Calculations on the gas-phase dissociative ionization e⁻ + SnH3(NMe2) → SnH3⁺ + NMe2 + 2 e⁻ with CCSD(T)//ωB97X-D3(BJ) (remark: not checked against measurements) yield an Eth (thermochemical, 0 K) of 10.25 eV.
Calculations on the gas-phase ion-pair formation e⁻ + AlMe(nPr) → Al(nPr)⁺ + CH3⁻ + e⁻ with ωB97M-V//ωB97X-D3(BJ) (remark: not checked against measurements) yield an Eth (thermochemical, 0 K) of 9.05 eV.
With PBE0-D3(BJ)//ωB97X-D3(BJ), we obtain for the gas-phase dissociative ionization e⁻ + NiMe → Ni⁺ + CH3 + 2 e⁻ (remark: not checked against measurements; the double hybrid and the other functionals disagree) an Eth (thermochemical, 0 K) of 10.23 eV.
With B2GP-PLYP-D3(BJ)//ωB97X-D3(BJ), we obtain for the gas-phase DEA reaction SbH2Br + e⁻ → SbH2 + Br⁻ (remark: not checked against measurements) an Eth (thermochemical, 0 K) of -0.57 eV.
Calculations on the gas-phase dissociative electron attachment e⁻ + RuMeF → RuMe + F⁻ with B2GP-PLYP-D3(BJ)//ωB97X-D3(BJ) (remark: not checked against measurements) yield an Eth (thermochemical, 0 K) of 1.17 eV.
With CCSD(T)//ωB97X-D3(BJ), we obtain for the gas-phase dissociative electron attachment e⁻ + SeH(iPr) → SeH + iPr⁻ (remark: not checked against measurements) an Eth (thermochemical, 0 K) of 2.81 eV.
With r2SCAN-D4//ωB97X-D3(BJ), we obtain for the gas-phase dissociative electron attachment e⁻ + SiBr(OMe)3 → SiBr(OMe)2⁻ + OCH3 (remark: not checked against measurements) an Eth (thermochemical, 0 K) of 2.84 eV.
Calculations on the gas-phase dissociative electron attachment e⁻ + CH2Ph → Ph + CH2⁻ (parent molecule: benzyl radical) with r2SCAN-D4//ωB97X-D3(BJ) (remark: not checked against measurements) yield an Eth (thermochemical, 0 K) of 4.53 eV.
With PBE0-D3(BJ)//ωB97X-D3(BJ), we obtain for the gas-phase ion-pair formation e⁻ + TeHMe → TeMe⁺ + H⁻ + e⁻ (remark: not checked against measurements) an Eth (thermochemical, 0 K) of 10.36 eV.
Calculations on the gas-phase ion-pair formation e⁻ + i-C3F7OCH3 → i-C3F7⁻ + OCH3⁺ (rearranged) + e⁻ (parent molecule: heptafluoroisopropyl methyl ether) with ωB97M-V//ωB97X-D3(BJ) (remark: not checked against measurements) yield an Eth (thermochemical, 0 K) of 8.49 eV.
With PBE0-D3(BJ)//ωB97X-D3(BJ), we obtain for the gas-phase dissociative ionization e⁻ + Zr(MeCp)Me(OMe) → Zr(MeCp)(OMe)⁺ + CH3 + 2 e⁻ (remark: not checked against measurements) an Eth (thermochemical, 0 K) of 8.50 eV.
With CCSD(T)//ωB97X-D3(BJ), we obtain for the gas-phase dissociative ionization e⁻ + Sn(O)H → SnO + H⁺ + 2 e⁻ (remark: not checked against measurements) an Eth (thermochemical, 0 K) of 14.19 eV.
Calculations on the dissociative attachment process e + CoH2Cl → H + CoHCl⁻ in the gas phase with B2GP-PLYP-D3(BJ)//ωB97X-D3(BJ) (remark: not checked against measurements; a ground state's spin is unsure; a species has a lower, rearranged form) yield an Eth (thermochemical, 0 K) of -1.37 eV.
Calculations on the dissociative attachment process e + GaF2I → I + GaF2⁻ in the gas phase with ωB97M-V//ωB97X-D3(BJ) (remark: not checked against measurements) yield an Eth (thermochemical, 0 K) of -0.10 eV.
Calculations on the gas-phase dissociative ionization e⁻ + PtMe2 → PtMe + CH3⁺ + 2 e⁻ with r2SCAN-D4//ωB97X-D3(BJ) (remark: not checked against measurements; includes a large, rough spin-orbit shift) yield an Eth (thermochemical, 0 K) of 12.96 eV.
Calculations on the gas-phase dissociative ionization e⁻ + ScMe2 → ScMe⁺ + CH3 + 2 e⁻ with r2SCAN-D4//ωB97X-D3(BJ) (remark: not checked against measurements) yield an Eth (thermochemical, 0 K) of 8.63 eV.
Calculations on the appearance of Br⁺ from gaseous BiBr2 under electron impact (co-products: BiBr + 2 e⁻) with CCSD(T)//ωB97X-D3(BJ) (remark: not checked against measurements) yield an Eth (thermochemical, 0 K) of 13.83 eV.
With ωB97M-V//ωB97X-D3(BJ), we obtain for the dipolar dissociation (DD) channel e⁻ + AlCl2(OSiH3) → Cl⁻ + [AlCl(OSiH3)]⁺ + e⁻ (gas phase) (remark: not checked against measurements) an Eth (thermochemical, 0 K) of 8.85 eV.
Calculations on the gas-phase dissociative electron attachment e⁻ + SnH2(NMe2)2 → SnH2(NMe2)⁻ + NMe2 with ωB97M-V//ωB97X-D3(BJ) (remark: not checked against measurements) yield an Eth (thermochemical, 0 K) of 0.57 eV.
With PBE0-D3(BJ)//ωB97X-D3(BJ), we obtain for the gas-phase ion-pair formation e⁻ + Si(NSi2H6) → Si⁻ + NSi2H6⁺ (rearranged) + e⁻ (remark: not checked against measurements) an Eth (thermochemical, 0 K) of 8.86 eV.
Calculations on the gas-phase dissociative electron attachment e⁻ + TaF5(NHMe2) → TaF4(NHMe2)⁻ (as loosely held pieces) + F with PBE0-D3(BJ)//ωB97X-D3(BJ) (remark: not checked against measurements) yield an Eth (thermochemical, 0 K) of 5.29 eV.
With r2SCAN-D4//ωB97X-D3(BJ), we obtain for the gas-phase dissociative ionization e⁻ + SiCl2(NMe2)2 → SiCl(NMe2)2⁺ + Cl + 2 e⁻ (remark: not checked against measurements) an Eth (thermochemical, 0 K) of 10.67 eV.
With r2SCAN-D4//ωB97X-D3(BJ), we obtain for the gas-phase dissociative electron attachment e⁻ + ZnMe(CF3) → Zn(CF3)⁻ + CH3 (remark: not checked against measurements) an Eth (thermochemical, 0 K) of 1.31 eV.
Calculations on the gas-phase dissociative ionization e⁻ + GeH2Ph → GeH2 + Ph⁺ + 2 e⁻ with PBE0-D3(BJ)//ωB97X-D3(BJ) (remark: not checked against measurements) yield an Eth (thermochemical, 0 K) of 10.95 eV.
With ωB97M-V//ωB97X-D3(BJ), we obtain for the gas-phase dissociative ionization e⁻ + AlMe2I → AlMeI + CH3⁺ + 2 e⁻ (remark: not checked against measurements) an Eth (thermochemical, 0 K) of 13.31 eV.
With ωB97M-V//ωB97X-D3(BJ), we obtain for the gas-phase dissociative electron attachment e⁻ + SiMe3(tBu) → SiMe3 + tBu⁻ (remark: not checked against measurements) an Eth (thermochemical, 0 K) of 3.74 eV.
With PBE0-D3(BJ)//ωB97X-D3(BJ), we obtain for the gas-phase dissociative electron attachment e⁻ + nPrNH2 → CH3CH2CH2NH + H⁻ (parent molecule: propylamine) (remark: not checked against measurements) an Eth (thermochemical, 0 K) of 3.46 eV.
Calculations on the polar dissociation of an isolated BH2(AsH3) molecule by electron impact to isomerized BH(AsH3)⁺ and H⁻ with ωB97M-V//ωB97X-D3(BJ) (remark: not checked against measurements; the neutral has a lower form) yield an Eth (thermochemical, 0 K) of 9.65 eV.
Calculations on electron-impact cracking of RhI2 gas to RhI⁺ + I + 2e⁻ with ωB97M-V//ωB97X-D3(BJ) (remark: not checked against measurements; includes a large, rough spin-orbit shift; a ground state's spin is unsure) yield an Eth (thermochemical, 0 K) of 10.03 eV.
Calculations on the gas-phase ion-pair formation e⁻ + ZnMe(OCH2CF3) → Zn(OCH2CF3)⁻ + CH3⁺ + e⁻ with r2SCAN-D4//ωB97X-D3(BJ) (remark: not checked against measurements) yield an Eth (thermochemical, 0 K) of 11.18 eV.
With ωB97M-V//ωB97X-D3(BJ), we obtain for the gas-phase ion-pair formation e⁻ + GeCl(OMe) → GeCl⁺ + OCH3⁻ + e⁻ (remark: not checked against measurements) an Eth (thermochemical, 0 K) of 9.72 eV.
With PBE0-D3(BJ)//ωB97X-D3(BJ), we obtain for the gas-phase dissociative ionization e⁻ + MeCH=NH → CH3CHN + H⁺ + 2 e⁻ (parent molecule: ethanimine) an Eth (thermochemical, 0 K) of 17.30 eV.